Calculated properties

chalcopyrite BeSnAs2 by r²SCAN+rVV10 -> bulk modulus B 70 GPa
ordered In0.875Ga0.125P (space group F-43m) by r²SCAN+rVV10 -> cell volume per atom 24.8 Å^3/atom
Ti5Zn2C3 (space group R-3m) by r2SCAN meta-GGA -> heat of formation -0.71 eV per atom
hafnium oxide covered by Be3Si by r2SCAN meta-GGA (remark: a learned potential made the glass) -> Φ_m of the separated electrode 4.10 eV, work of separation with slabs frozen at the interface geometry 3.14 J/m²
AgMg (110)/hafnium oxide (210) (polar orthorhombic hafnia structure) by r²SCAN+rVV10 -> interface spacing 1.71 Å
Ti3AlC (100)/barium zirconate (100) interface by r²SCAN+rVV10 with HSE06 band edges (remark: this method failed a lab check: a barrier's change between two metals on one substrate) -> n-SBH 1.08 eV, p-SBH 3.60 eV
R-3m CaCN2(01-12) on P41212 SiO2(001) by r²SCAN+rVV10 with HSE06 band edges -> valence band lineup (film measured from the substrate) 2.41 eV, conduction band lineup (film measured from the substrate) -0.290 eV
P63/mmc Nb2AlC(0001) on Pnma MoO3(100) by r²SCAN+rVV10 (remark: this method failed a lab check: work of separation) -> work of separation per unit area 3.63 J/m²
aluminum fluoride (10-14)/gallium arsenide (110) by r²SCAN+rVV10 -> work of separation per unit area 0.563 J/m², closest atomic contact across the interface 2.06 Å, dipole-induced potential shift at the interface 1.74 eV
β-Al1.5In0.5O3/β-Al0.5Ga1.5O3 (substrate: β-Ga2O3(001)) by a dielectric-dependent hybrid + spin-orbit coupling (remark: this method failed a lab check: barrier for holes) -> valence band lineup (first layer measured from the second layer) -0.323 eV
dihafnium silicide (001)/ruthenium dioxide (110) by r²SCAN+rVV10 -> work of separation per unit area 5.71 J/m², closest atomic contact across the interface 2.03 Å, V_CPD -1.05 eV
1L-bismuth oxychloride/1L-platinum disulfide by r²SCAN+rVV10 with HSE06 band edges -> conduction band lineup (top layer measured from the bottom layer) -0.414 eV
sodium sulfide (111) deposited on gallium arsenide (111)B by r²SCAN+rVV10 with HSE06 band edges -> valence band lineup (film measured from the substrate) -1.69 eV, conduction band lineup (film measured from the substrate) 0.587 eV
P63/mmc La(0001) on I-42d CuInTe2(103) by r²SCAN+rVV10 -> closest atomic contact across the interface 3.09 Å, dipole-induced potential shift at the interface -1.20 eV
Si3Ge (112) [diamond structure (110)] deposited on aluminum nitride (11-20) by r²SCAN+rVV10 with HSE06 band edges -> valence band lineup (film measured from the substrate) 3.12 eV, conduction band lineup (film measured from the substrate) -1.70 eV
Ni3Sn4 (100)/magnesium silicon arsenide (110) by r²SCAN+rVV10 (remark: this method failed a lab check: work of separation) -> work of separation per unit area 1.84 J/m²
Ba2Ga3Ge (space group Fmmm) by r2SCAN meta-GGA -> density 5.44 g/cc, ΔE vs. competing phases -11 meV atom⁻¹, atomization energy per atom 3.38 eV per atom, density of states at the Fermi level 0.33 per eV per atom
Hf2Te (space group P63/mmc) by r2SCAN meta-GGA -> bulk modulus B 106 GPa
P4/mmm CoPt(101) on P63/mmc Hf2S(0001) by r²SCAN+rVV10 -> work of separation per unit area 5.01 J/m², closest atomic contact across the interface 2.57 Å, V_CPD 0.804 eV
I-42d CuAlSe2(110) on Fd-3m Si(110) by r²SCAN+rVV10 -> work of separation per unit area 1.95 J/m², closest atomic contact across the interface 2.23 Å, dipole-induced potential shift at the interface -0.364 eV
TmAu (110)/copper(I) bromide (110) interface by r²SCAN+rVV10 with HSE06 band edges (remark: this method failed a lab check: a barrier's change between two metals on one substrate; 4f levels left out) -> n-SBH 0.881 eV, p-SBH 1.31 eV
boron phosphide (111)B deposited on tetragonal hafnium oxide (101), coincidence cell 2 by r²SCAN+rVV10 with HSE06 band edges -> valence band lineup (film measured from the substrate) 4.06 eV, conduction band lineup (film measured from the substrate) -0.293 eV
lead sulfide (100) deposited on Ga2AsP (100) [zincblende (110)] by r²SCAN+rVV10 with HSE06 band edges -> valence band lineup (film measured from the substrate) 0.0235 eV, conduction band lineup (film measured from the substrate) -1.29 eV
(11-20) MnFeGa surface (space group P63/mmc) by r2SCAN meta-GGA -> work function φ 4.66 eV
rhodium silicide (110)/ruthenium dioxide (110) by r²SCAN+rVV10 -> work of separation per unit area 2.27 J/m², closest atomic contact across the interface 1.63 Å, V_CPD -0.398 eV
zirconium disilicide (001)/AgScSe2 (10-12) interface by r²SCAN+rVV10 with HSE06 band edges (remark: this method failed a lab check: a barrier's change between two metals on one substrate) -> n-SBH 0.458 eV, p-SBH 0.892 eV
Mo(110) on La2SiO5(100) (X1 oxyorthosilicate structure) by r²SCAN+rVV10 (remark: this method failed a lab check: a work of adhesion's change between two substrates) -> interface separation energy 1.37 J/m², work of adhesion W_ad (at most 2γ_metal) 1.37 J/m², equilibrium contact angle 126 deg
La2(CN2)3 (space group C2/m) by r2SCAN meta-GGA -> bulk modulus B 89 GPa
neodymium aluminate (11-20) deposited on zinc telluride (110) by r²SCAN+rVV10 with HSE06 band edges (remark: 4f levels left out) -> valence band lineup (film measured from the substrate) -3.16 eV, conduction band lineup (film measured from the substrate) 0.482 eV
calcium metaantimonate (10-12)/tantalum(V) nitride (110) by r²SCAN+rVV10 -> work of separation per unit area 1.50 J/m², closest atomic contact across the interface 2.08 Å, dipole-induced potential shift at the interface 0.328 eV
1L-HfSSe/1L-MoSSe by HSE06 with r²SCAN's spin-orbit shift -> calculated band gap E_g of the bottom layer 1.94 eV, calculated band gap E_g of the top layer 1.41 eV
Ibam SiSe2(010) on Pm-3m BaSnO3(110), fit 3 by r²SCAN+rVV10 with HSE06 band edges -> valence band lineup (film measured from the substrate) 1.34 eV, conduction band lineup (film measured from the substrate) 1.41 eV